Formula & Symmetry & System & Functional & Remark & Result \\
\hline
Pt11Al5 & P2/m, No. 10 & - & mBEEF & - & density of states within about 0.4 eV of the Fermi level 0.334 states/eV per atom \\
LaY5Al4 & P4/mmm, No. 123 & (110) face, film 5.0 angstroms in thickness & r²SCAN & doubtful & density of states within about 0.2 eV of the Fermi level 0.886 states/eV per atom \\